DFT results

With HSE06, we obtain for the Si self-interstitial in 4H-SiC (μ_tot(q = +4) = 0 μB, μ_tot(q = +3) = 1 μB, q = +3 in a metastable atomic configuration) (remark: one charge is never the lowest (negative U); an unsure charge correction) a mass-weighted displacement ΔQ between charge states +4 and +3 of 0.62 amu^½ Å and a largest atomic displacement between the +4 and +3 charge states of 0.04 Å.

With HSE06, we obtain for interstitial hydrogen close to the interface of SiO2 with the (001) face of silicon (model 2) (depth of 5.3 Å in amorphous SiO2 from interface 1, 1 O neighbor(s) in charge state +1, 1 Si neighbor(s) in charge state -1) (remark: one site in one model; one charge is only metastable; this method missed its lab check; includes rebonding) a mass-weighted displacement ΔQ between charge states +1 and 0 of 3.9 amu^½ Å.

With HSE06, we obtain for a Mo-on-Hf substitution in m-HfO2 (overall spin moment 0 μB when the defect charge is +2, 1 μB when it is +1) a mass-weighted displacement ΔQ between charge states +2 and +1 of 1.78 amu^½ Å and a largest atomic displacement between the +2 and +1 charge states of 0.13 Å.

Calculations on a Zn-on-Ga antisite adjacent to an O vacancy defect in indium gallium zinc oxide (InGaZnO4) in P2/m (cation-ordered cell, O site with 2 Ga + 2 Zn neighbours and average bond length 1.99 Å, M = 1 μB at charge 0, M = 0 μB at charge -1) with DD-r2SCAN (remark: one charge is never the lowest (negative U)) yield a mass-weighted displacement ΔQ between charge states 0 and -1 of 4.67 amu^½ Å and a largest atomic displacement between the 0 and -1 charge states of 0.30 Å.

With r²SCAN, we obtain for substitutional Ga adjacent to interstitial C in diamond cubic Si in Fd-3m (μ_tot(q = 0) = 1 μB, μ_tot(q = -1) = 0 μB, q = -1 in a metastable atomic configuration) a mass-weighted displacement ΔQ between charge states 0 and -1 of 0.67 amu^½ Å and a largest atomic displacement between the 0 and -1 charge states of 0.03 Å.

With DD-r2SCAN, we obtain for interstitial W in wurtzite GaN in P63mc (overall spin moment 1 μB when the defect charge is +5, 0 μB when it is +4) (remark: an unsure charge correction) a mass-weighted displacement ΔQ between charge states +5 and +4 of 1.79 amu^½ Å and a largest atomic displacement between the +5 and +4 charge states of 0.11 Å.

With r²SCAN, we obtain for a Ge-on-N substitution in β-Si3N4 (N site surrounded by 3 Si atoms averaging 1.73 Å away, m_tot(q = 0) = 1 μB, m_tot(q = -1) = 0 μB, q = -1 not in its ground-state configuration) (remark: one charge is never the lowest (negative U)) a mass-weighted displacement ΔQ between charge states 0 and -1 of 0.93 amu^½ Å and a largest atomic displacement between the 0 and -1 charge states of 0.13 Å.

With DD-r2SCAN, we obtain for P on O's site in MgO in Fm-3m (net spin 0 μB at charge +3 and 1 μB at charge +2) (remark: it has rearranged away from the named sites; one charge is never the lowest (negative U)) a mass-weighted displacement ΔQ between charge states +3 and +2 of 9.15 amu^½ Å and a largest atomic displacement between the +3 and +2 charge states of 1.16 Å.

With r²SCAN, we obtain for interstitial C in alpha-Al2O3 in R-3c (net spin 1 μB at charge -1 and 0 μB at charge -2) a mass-weighted displacement ΔQ between charge states -1 and -2 of 2.57 amu^½ Å and a largest atomic displacement between the -1 and -2 charge states of 0.34 Å.

Calculations on a Hg-on-Ga substitution in beta-Ga2O3 in C2/m (6-fold O-coordinated Ga site, mean distance 2.00 Å, total magnetic moment 1 μB for q = 0 and 0 μB for q = -1) with HISS yield a mass-weighted displacement ΔQ between charge states 0 and -1 of 3.25 amu^½ Å and a largest atomic displacement between the 0 and -1 charge states of 0.21 Å.

Calculations on a Be-on-Al substitution adjacent to an Al vacancy defect in wurtzite AlN in P63mc (overall spin moment 0 μB when the defect charge is 0, 1 μB when it is -1) with HISS (remark: the spin is unsure; may be a broken-symmetry spin state) yield a mass-weighted displacement ΔQ between charge states 0 and -1 of 1.30 amu^½ Å and a largest atomic displacement between the 0 and -1 charge states of 0.14 Å.

With DD-r2SCAN, we obtain for a Si vacancy defect in low quartz (SiO2) (μ_tot(q = -3) = 1 μB, μ_tot(q = -4) = 0 μB, q = -3 in a metastable atomic configuration) (remark: an unsure charge correction) a mass-weighted displacement ΔQ between charge states -3 and -4 of 2.22 amu^½ Å and a largest atomic displacement between the -3 and -4 charge states of 0.21 Å.

Calculations on a Cr-on-Zr substitution in monoclinic ZrO2 in P21/c (overall spin moment 3 μB when the defect charge is -1, 4 μB when it is -2) with HISS yield a mass-weighted displacement ΔQ between charge states -1 and -2 of 5.92 amu^½ Å and a largest atomic displacement between the -1 and -2 charge states of 0.66 Å.

With HSE06, we obtain for an O vacancy near the interface of Hf0.5Zr0.5O2/SiO2 on Si(001) (4.7 Å into the amorphous Hf0.5Zr0.5O2 from interface 3, the second interface of SiO2 with Hf0.5Zr0.5O2, at a site bonded to 2 Hf + 1 Zr) (remark: one site in one model; the glass itself may hold the carrier; includes a wider rearrangement of the stack; not converged with the cell's size; a lower structure may be missing; this method missed its lab check; includes rebonding) a mass-weighted displacement ΔQ between charge states +2 and 0 of 39.0 amu^½ Å.

Calculations on a Ge-vacancy complex in C in Fd-3m (overall spin moment 1 μB when the defect charge is +1, 2 μB when it is 0) with HISS yield a mass-weighted displacement ΔQ between charge states +1 and 0 of 0.41 amu^½ Å and a largest atomic displacement between the +1 and 0 charge states of 0.04 Å.

With DD-r2SCAN, we obtain for Ta on Si's site in zinc-blende SiGe in F-43m (an ordered alloy, net spin 1 μB at charge 0 and 2 μB at charge -1) a mass-weighted displacement ΔQ between charge states 0 and -1 of 0.81 amu^½ Å and a largest atomic displacement between the 0 and -1 charge states of 0.02 Å.